{"compound": "Ru_2 on H-terminated Ge(100)-(2×1), one H per dimer atom", "system": "lowest-energy motif found, surface reactions not excluded", "method": "r2SCAN+rVV10", "remark": "this method missed its lab check; may include a change of the surface itself; it reacts with the surface, and a lower structure may well be missing", "binding energy per atom against isolated adatoms (positive if bound) [eV]": 0.39, "energy per atom relative to the bulk metal [eV]": 2.17, "binding energy per atom against free atoms (positive if bound) [eV]": 4.50}
{"compound": "adsorbed W2 cluster on Si0.5Ge0.5(100)-(2×1) with the dangling bond of each surface dimer atom saturated by one H", "system": "lowest-energy motif found, surface reactions not excluded", "method": "DFT (PBEsol)", "remark": "the same calculation in r2SCAN+rVV10 missed its lab check; it reacts with the surface, and a lower structure may well be missing", "binding energy per atom against isolated adatoms (positive if bound) [eV]": 1.11, "energy per atom relative to the bulk metal [eV]": 2.57, "binding energy per atom against free atoms (positive if bound) [eV]": 6.57}
{"compound": "a 6-atom Zn cluster on bare α-Al2O3(0001)", "system": "lowest form found, unreacted with the surface", "method": "HSE06+D3(BJ)//r2SCAN+rVV10", "remark": "the same calculation in r2SCAN+rVV10 missed its lab check; the program warned about an electronic state; the flat form isn't level", "binding energy per atom against isolated adatoms (positive if bound) [eV]": 0.65}
{"compound": "cluster of 3 In atoms on the bare MgO(100) surface", "system": "most stable structure located, not reacted with the substrate", "method": "DFT (PBEsol)", "remark": "the same calculation in r2SCAN+rVV10 missed its lab check", "binding energy per atom against isolated adatoms (positive if bound) [eV]": 0.85, "energy to detach one atom as an isolated adatom [eV]": 1.23, "binding energy per atom against free atoms (positive if bound) [eV]": 1.62}